Calculated properties

At the PET-OMat-S (machine-learned potential) level, Zn2CdSeTeS (Cm, No. 8) shows a bulk elastic modulus of 49 GPa.
At the DFT-PBEsol level, Ca2Mg3Cu (R-3m) shows a bulk elastic modulus of 36 GPa.